1. TiNi7 (P-6m2): DFT (r2SCAN) formation energy -0.1 eV/atom
2. Ga6AlAsSb6 (Imm2): PET-OMAD-S (machine-learned potential) bulk modulus 50 GPa
3. wurtzite-derived beryllium silicon nitride, uniaxial [010] strain of -2.4%: DFT-PBEsol lowest optical phonon at the zone centre (negative if imaginary) 289.1 cm⁻¹, mean electronic relative permittivity 4.600, long-wavelength refractive index (mean over directions) 2.145
4. Ca3Y3As2PS3 (Cm): ωB97X calculated smallest direct gap 6.208 eV
5. CH4N2Se (P4/nmm), 0.5 GPa: evGW0@r2SCAN calculated band gap 6.8 eV
6. Li2TlAsS4 (I-42m), +1% biaxial strain in the (100) plane: DFT-PBEsol (remark: doubtful) hole mass (harmonic mean over directions) 0.702 m_e
7. ordered Cd0.2Mg0.8O (I4/mmm): DFT (r2SCAN) volume 10 Å³/atom
8. ordered Ba2.5Sr1.5CaZn (I4mm), I4mm configuration, 29% heteroatomic pairs: DFT (r2SCAN) formation energy 0.0 eV/atom
9. TiAu2 (P6/mmm): PBEsol+DMFT largest lasting moment of a d shell in the paramagnet 0.259 μB, largest instantaneous moment of a d shell 1.683 μB, mass enhancement of the quasiparticles 1.242
10. In3Ga4SbAs6 (R3m), -2% (0001) biaxial strain: PET-OMAD-S (machine-learned potential) energy relative to the unstrained cell 8.170 meV/atom, mean in-plane stress, positive in tension -2.548 GPa
11. C12H36Cl12O6S6Tc3 (P-1), 3 GPa: DFT (r2SCAN) (remark: doubtful) hole mass (harmonic mean over directions) 4.562 m_e
12. Tl2AuI3Br2 (P-1): LC-ωPBE calculated band gap 4.8 eV